Calculated properties

We ran rev-vdW-DF2 on AlBrCl2(ads) → AlCl2(ads) + Br(ads) on Al-terminated Al3Ta(110) and found that its length of the breaking Al-Br bond in the transition state is 4.94 Å, its TS imaginary mode frequency with a frozen slab (absolute value) is 15 cm⁻¹, its Q$_{ads}$^TS (Bader, net) is -1.17 e and its ZPE correction to E$_{a}$,fwd is -0.01 eV.